Computed values

DFT-PBE run on CsTl4Cl5 (space group #65) finished: energy of formation = -1.20 eV per atom
DFT-r2SCAN run on La2HgSb4 (space group #115) finished: energy of formation = -0.89 eV per atom
r2SCAN+rVV10 run on Rb3SrLa3Se7 (space group #160) finished: energy of formation = -2.10 eV per atom
DFT-r2SCAN run on WO2 (tungsten(IV) oxide) (space group #31) finished: energy of formation = -2.02 eV per atom [experimental value: WO2 (monoclinic, P21/c): formation enthalpy -589.5 kJ/mol (298 K)]
r2SCAN+rVV10 run on HgPt(CN)2 (space group #4) finished: energy of formation = 0.34 eV per atom
DFT-PBE run on EuPdGa (space group #62) finished: energy of formation = -0.77 eV per atom
r2SCAN+rVV10 run on CsNaAu (space group #164) finished: energy of formation = -0.15 eV per atom
DFT-r2SCAN run on Ti5Ni11 (space group Amm2) finished: energy of formation = -0.39 eV per atom
DFT-r2SCAN run on BeClF (space group #82) finished: energy of formation = -2.55 eV per atom
DFT-r2SCAN run on Fe3Co4Al (space group Im-3m) finished: energy of formation = -0.29 eV per atom
r2SCAN+U run on TlFe2OF5 (space group #71) finished: energy of formation = -2.25 eV per atom
DFT-r2SCAN run on Ce2Sn5Bi (space group #139) finished: energy of formation = -0.52 eV per atom
DFT-r2SCAN run on EuSO4 (europous sulfate) (space group #141) finished: energy of formation = -2.32 eV per atom
DFT-r2SCAN run on AcAl2Sn2 (space group #139) finished: energy of formation = -0.24 eV per atom
r2SCAN+rVV10 run on HBr2 (space group #14) finished: energy of formation = -0.17 eV per atom
HSE06+D3 run on KCuGa2Ge2 (space group #166) finished: energy of formation = 0.04 eV per atom
r2SCAN+U run on Tl7Fe2F11 (space group #44) finished: energy of formation = -2.10 eV per atom
DFT-r2SCAN run on TeSe3O8 (space group Pm) finished: energy of formation = -0.78 eV per atom
DFT-r2SCAN run on RuB3 (space group #187) finished: energy of formation = -0.16 eV per atom
r2SCAN+U run on K2AuMoF6 (space group #164) finished: energy of formation = -2.33 eV per atom
DFT-PBE run on Cu3SnS4 (space group #31) finished: energy of formation = -0.34 eV per atom
DFT-PBE run on CaNi2Si (space group P63/mmc) finished: energy of formation = -0.55 eV per atom
DFT-PBEsol run on Zr3Cr2Ga3 (space group #193) finished: energy of formation = -0.35 eV per atom
DFT-HSE06 run on Sr2CuInO3S (space group #129) finished: energy of formation = -1.91 eV per atom